Compound  Space group  Case  Functional  Result
K3MoO4  I-43m  -  v2-sregTM  mean density of states in a window of roughly ±0.2 eV centred on EF 0.558 states/eV per atom; spin polarization around the Fermi energy 99.91 %; maximum atom-resolved spin moment 0.715 Bohr magnetons
LaCuZnGe2  I-4m2  on the lattice of SrCuZnGe2  optB88-vdW  mean density of states in a window of roughly ±0.2 eV centred on EF 0.480 states/eV per atom
HfTiCu  P4/nmm  +0.75% biaxial strain in the (110) plane  r2SCAN  mean density of states in a window of roughly ±0.2 eV centred on EF 0.493 states/eV per atom; E_strain 1.006 meV atom⁻¹; avg. in-plane stress (+ = tension) 1.411 GPa
VSeTe  P3m1  -  LDA (VWN)  mean density of states in a window of roughly ±0.2 eV centred on EF 0.712 states/eV per atom; mean Fermi velocity ⟨vF⟩ 2.253 10⁵ m/s; spin polarization around the Fermi energy 10.27 %; maximum atom-resolved spin moment 0.770 Bohr magnetons